Computed values

At the PET-MAD-S 1.6 (machine-learned potential) level, FrPtCl<sub>6</sub> (R-3m) shows a bulk modulus B of 20 GPa.